crystal; symmetry; case; method; surface formation energy [J/m^2]
Ca₄TeO₇(0 0 1) slab; P2₁, No. 4; -; r2SCAN meta-GGA; 0.96
Ag₃CrGe₁₂Te₁₆(10-11) slab; R3m, No. 160; -; r2SCAN meta-GGA; 0.34
Ti₃Ru₆AlSi₂(1 3 2) slab; Immm, No. 71; -; r2SCAN meta-GGA; 2.62
RaNi₂P₄(1 2 1) slab; Immm, No. 71; no spin; r2SCAN meta-GGA; 0.59